Computed values

Co$_3$Au$_3$Sn$_2$ (P$\bar{4}$m2) by DFT (PBEsol) (remark: doubtful) => electronic DOS in a window of about ±0.2 eV centered on the Fermi energy 0.769 states/eV per atom, near-E$_F$ spin polarization -5.88 %, largest on-site spin moment 1.067 μB